First-principles data

crystal & space group & system & functional & remark & result \\
\hline
monoclinic AuScCaTe$_3$ & No. 11 & - & PBEsol & without LO-TO splitting & highest zone-center phonon frequency 238 cm-1 \\
AgAl3 & Pmmn & (010) surface, 6.0 Å film & mTASK & - & work function 4.13 eV \\
rhombohedral WTaTi$_3$C$_5$ & No. 160 & neutral Ta vacancy defect, 40-atom cell & PBEsol & - & density of states within about 0.4 eV of the Fermi level 0.286 states/eV per atom \\
orthorhombic NbCl$_2$BrI & No. 71 & neutral Cu in an interstitial position, 30-atom cell & r²SCAN+D3(BJ) & - & largest shift of a host atom 0.126 Å \\
tetragonal BiSn$_2$Pt$_9$ & No. 123 & neutral Pt vacancy defect (site 1 of 4), 24-atom cell & r²SCAN & - & density of states within about 0.4 eV of the Fermi level 0.454 states/eV per atom \\
rhombohedral Al$_2$GaIn$_3$N$_6$ & No. 146 & B-for-Ga substitution, 1 in 4 & rev-vdW-DF2 & doubtful: it includes the strain energy of another functional's geometry & substitution energy 1.46 eV \\
YPdNiIn & F-43m & (110) surface, 9.3 Å film & r²SCAN & - & mean distance to the nearest neighbour 2.683 Å; distance between the film's outermost nuclei 7.575 Å; shortest distance between two atoms 2.595 Å \\
tetragonal AuPdSrSi$_2$ & No. 119 & (100) surface plane, 6.5 Å film & r²SCAN & - & density of states within about 0.2 eV of the Fermi level 0.601 states/eV per atom \\
Au4Zn & R-3m & (10-11) surface, 7.5 Å film & r²SCAN & - & surface energy 0.85 J/m2 \\
hexagonal Al$_3$RuSc$_2$ & No. 194 & (10-10) surface plane, 4.6 Å film & HSE06 & doubtful: it includes the strain energy of another functional's geometry & surface energy 1.52 J/m2 \\
orthorhombic SnSi$_3$ & No. 44 & (010) surface plane, 13.2 Å film, hydrogen-capped & r²SCAN & - & ionization energy 4.42 eV \\
orthorhombic Al$_4$ZnMgO$_8$ & No. 38 & - & PBEsol & - & volume 8.6 Å³/atom \\
tetragonal AgTi$_2$ & No. 139 & - & BEEF-vdW & - & density of states within about 0.4 eV of the Fermi level 0.856 states/eV per atom \\
hexagonal AlW$_2$Ti$_2$C$_3$ & No. 187 & - & PBEsol & - & density of states within about 0.4 eV of the Fermi level 0.507 states/eV per atom; shear modulus (Hill average) 136.1 GPa; Young's modulus (Hill average) 338.6 GPa; elastic constant C11 404.5 GPa; elastic constant C12 115.6 GPa; elastic constant C13 142.0 GPa \\
NiAs-type SnCu & P63/mmc & - & PBEsol & - & density of states within about 0.4 eV of the Fermi level 0.314 states/eV per atom \\
hexagonal RbBrCl$_2$ & No. 194 & Se-for-Br substitution, 1 in 8 & PBEsol & - & net spin moment of the cell 1 μB; largest spin moment on one atom 0.477 μB \\
orthorhombic VCu$_3$S$_2$Te$_2$ & No. 35 & neutral vanadium antisite on the Te site, 32-atom cell & TM & - & net spin moment of the cell 5 μB; largest spin moment on one atom 2.915 μB \\
VO & P4/nmm & (100) surface, 4.2 Å film & HSE06 & - & calculated band gap 0.00 eV \\
triclinic Cu$_{13}$Ti$_2$Sc$_{11}$O$_{26}$ & No. 2 & close pair & r²SCAN0 & doubtful & calculated widest gap near the Fermi level 3.549 eV \\
monoclinic PtMg$_{11}$Sr & No. 12 & Ca-for-Sr substitution, 1 in 4 & PBEsol & - & density of states within about 0.4 eV of the Fermi level 0.496 states/eV per atom \\
orthorhombic RuV$_3$ & No. 63 & Ta-for-vanadium substitution (site 1 of 2), 16.7% Ta & r²SCAN & - & lattice constant a 6.061 Å; lattice constant b 8.517 Å; lattice constant c 4.268 Å; mean distance from the doped site to its 14 nearest neighbours 2.791 Å; change in volume per atom 4.688 % \\
trigonal Ti$_2$TaC$_2$Si & No. 164 & neutral Si antisite on the C site (next to 3 Ta and 3 Ti), 48-atom cell, from the pure elements & LDA & doubtful: it includes the strain energy of another functional's geometry & formation energy 3.38 eV \\
rhombohedral SnGeO$_3$ & No. 148 & nanosheet, 1 layer & r²SCAN+rVV10 & - & electron affinity 1.75 eV \\
Sr7In3O2 & P2/m & Bi substituting for In (next to 2 In and 10 Sr), 1 in 6 & SCAN+rVV10 & - & density of states within about 0.4 eV of the Fermi level 0.410 states/eV per atom \\